Q: What does r2SCAN give for ZrTiSi [I4/mmm, No. 139]?
A: The volume per atom is 17.6 Å3/atom.

Q: What does rSCAN give for K3BBi2 [C2/c, No. 15]?
A: The m_h* (harmonic average over directions) is 0.566 m₀.

Task: estimate the r2SCAN result for La4ScSbSe2 [P2/m, No. 10] (remark: without LO-TO splitting).
Answer: highest Γ-point phonon frequency 183 1/cm

Task: estimate the r2SCAN result for Ag2AuSb4 [C2/m] (-0.5% biaxial strain in the (001) plane).
Answer: mean density of states in a window of roughly ±0.2 eV centred on E_F 0.496 states/eV per atom, strain energy per atom 0.062 meV atom⁻¹ and average in-plane normal stress (+ tensile, − compressive) -0.092 GPa